Computed values

[HSE06 on r2SCAN geometries] heavily doped Si (Fd-3m) with Ti substituting for 1.56% of the host atoms (7.7×10²⁰ cm⁻³), periodic array of neutral dopants, at the undoped r2SCAN lattice, no spin-orbit coupling (remark: not checked against measurements): mean energy of the lowest Ti d level in the conduction band above the valence band edge = 1.68 eV, bottom edge of the lowest conduction-band Ti d level, measured from the VBM = 1.44 eV, upper edge of the lowest Ti d resonance inside the conduction band, referenced to the VBM = 1.86 eV, occupation of the lowest Ti d level in the conduction band = 0.0 %, localization on Ti of the lowest Ti d level in the CB = 45 %